Calculated properties

At the HSE06 level, Ti<sub>3</sub>CAsN in P-3m1, No. 164 shows a density of electronic states g(E) within roughly 0.4 eV on either side of the Fermi level of 0.269 states/eV per atom.
At the SG4 level, CdZnPd<sub>2</sub>PtNiSc<sub>2</sub> in I2<sub>1</sub>2<sub>1</sub>2<sub>1</sub>, No. 24 shows a density of electronic states g(E) within roughly 0.4 eV on either side of the Fermi level of 0.498 states/eV per atom.